- PbSbSe₂I [C2/m], under 3 GPa pressure: HSE06 hybrid DFT calculated Eg (direct) 1.528 eV
- CaInSbSe [R3m]: HSEsol calculated Eg (direct) 1.115 eV
- MgZn3S3Se [Cm]: DD-r²SCANH calculated Eg (direct) 3.706 eV
- C₁₀H₆Ga₂F₄N₄ [C2/m], +1.5% uniaxial deformation along [001]: HSE06+D3(BJ) calculated Eg (direct) 5.043 eV